Calculated properties

formula, space group, system, method, remark, result, expt.
rhombohedral As2GeTe4, R-3m, "C replacing As, 1 in 8", r2SCAN+rVV10, doubtful: two programs disagree under rev-vdW-DF2, energy of substitution 3.48 eV, -
orthorhombic GeSi, Pmmn, "Bi replacing Si, 1 in 16", HSE06 hybrid DFT, -, energy of substitution 1.64 eV, -
tetragonal CrIr4, I4/m, -, MACE-MPA-0 (machine-learned potential), -, formation enthalpy -0.12 eV per atom, -
ZnCN2, C2, "Ge substituting for N, 1 in 16", r2SCAN meta-GGA, -, net spin magnetisation per cell 1 Bohr magnetons; maximum site-projected spin moment 0.113 Bohr magnetons, -
NbGa, I41/amd, "(001) surface, 19.7 Å film", r2SCAN+D3(BJ)-ATM, -, density of states N(E) averaged over approximately EF ± 0.2 eV 0.521 states/eV per atom, -
(1 1 0) tetragonal Br2Cs surface, I4/mmm, 13.8 Å film, DFT (PBEsol), -, surface energy σ 0.08 J m-2, -
tetragonal O2Ru, P42/mnm, "Ge replacing Ru, 1 in 8", HSE06 hybrid DFT, -, energy of substitution -1.55 eV, -
La3Te2S, P-3m1, -, SevenNet-0 (machine-learned potential), -, formation enthalpy -1.79 eV per atom, -
monoclinic Cd4HgMgTe6, Cm, -, TASK, -, theoretical largest energy gap near the Fermi level 1.560 eV; theoretical energy of the lowest unoccupied state relative to the highest occupied state 1.560 eV, -
NbPd3Zr4, -, "(110) film, about 7 Å thick, with Ni for the outermost Pd", DFT (PBEsol), -, work function φ 3.93 eV, -
orthorhombic Ni3Rb2S4, Fmmm, "neutral S-on-Ni antisite defect (site 2 of 2), 36-atom cell", GW (G₀W₀@PBEsol), -, theoretical largest energy gap near the Fermi level 1.692 eV; theoretical energy of the lowest unoccupied state relative to the highest occupied state 1.692 eV, -
(0 0 1) orthorhombic S2Sc3Se surface, Immm, 22.2 Å film, MS-B86bl, -, density of states N(E) averaged over approximately EF ± 0.2 eV 0.600 states/eV per atom, -
monoclinic Au7LaZn5, C2, "Pt replacing Au (next to 9 Au, 1 La and 4 Zn), 1 in 14", r2SCAN meta-GGA, -, density of states N(E) averaged over approximately EF ± 0.4 eV 0.326 states/eV per atom, -
orthorhombic I3Pu, Cmcm, "sheet, 2 layers", HSE06+D3(BJ), -, ionization energy 6.47 eV, -
tetragonal Cl4Cs2Pd, P4/mmm, -, GW (G₀W₀@r2SCAN), -, theoretical largest energy gap near the Fermi level 4.744 eV; theoretical energy of the lowest unoccupied state relative to the highest occupied state 4.744 eV, -
cubic AlSnV6, Pm-3, "neutral Sn-site vacancy, 32-atom cell", TASK, "doubtful: the average over energy may be far from the value at the Fermi level itself, and can even change the other way", density of states N(E) averaged over approximately EF ± 0.4 eV 1.352 states/eV per atom, -
ScNbO4, C2/m, -, HSE06 hybrid DFT, -, mean atomic volume 13.6 Å3/atom, -
orthorhombic Al10Cu2Mo3W, Cmmm, -, DFT (PBEsol), -, density of states N(E) averaged over approximately EF ± 0.4 eV 0.192 states/eV per atom, -
orthorhombic Co3Si, Cmcm, -, BEEF-vdW, -, net spin moment 0.73 μ_B/atom, -
(1 1 0) monoclinic BiF5Sr surface, C2/c, 8.4 Å film, vdW-DF3-opt2, -, theoretical lowest direct band-gap energy E_dir 5.010 eV, -
chalcopyrite CdSiAs2, I-42d, "Se substituting for Si, 1 in 10", mBJ, -, theoretical largest energy gap near the Fermi level 0.812 eV; theoretical energy of the lowest unoccupied state relative to the highest occupied state 0.812 eV, "undoped CdSiAs2 (chalcopyrite, I-42d): band gap 1.55 eV"
tetragonal MgO4Se, I-4, -, r2SCAN meta-GGA, -, compression modulus 12 GPa, -
SrFeCr2O8, P-3m1, "neutral Sr interstitial, 36-atom cell", r2SCAN+rVV10, doubtful, density of states N(E) averaged over approximately EF ± 0.4 eV 0.284 states/eV per atom; spin polarisation near the Fermi level -99.65 %; net spin magnetisation per cell 10 Bohr magnetons; maximum site-projected spin moment 3.738 Bohr magnetons, -
monoclinic N5Nb2Zr3, C2/m, "neutral Nb-on-Zr antisite defect (site 1 of 2), 30-atom cell, from the pure elements", OFR2, doubtful: it includes the strain energy of another functional's geometry, E_f 1.52 eV, -